DFT results

Formula & Symmetry & Theory & Largest atomic moment [μB] & Magnetisation [T] & Lead of parallel spins over the best other order [meV per magnetic atom] \\
\hline
NaTiVO4 & P21/m & r2SCAN & 1.41 & 0.00 & -79.2 \\